Computed values

| Crystal | Symmetry | System | Theory | Remark | Result |
|---|---|---|---|---|---|
| IrPt7 | Fm-3m | neutral Ir-on-Pt antisite (next to 2 Ir and 10 Pt), 32-atom cell, Pt-rich | DFT (r2SCAN) | doubtful | E$_{form}$ -0.3 eV |
| Pb$_{8}$S$_{5}$Se$_{3}$ | No. 6 | Vac$_\text{Se}^{0}$ (site 3 of 3), 32-atom supercell | DFT (LDA) | - | net spin magnetization integrated over the cell 0.000 μ_B; highest spin magnetic moment among all atomic sites 0.000 μ_B |